Calculated properties

| crystal | symmetry | theory | mean Bader basin volume (Sr) [Å³] | mean Bader basin volume (Bi) [Å³] | mean Bader basin volume (I) [Å³] |
|---|---|---|---|---|---|
| Sr8Bi5I | I-4 | r2SCAN+rVV10 | 22.3 | 58.1 | 51.2 |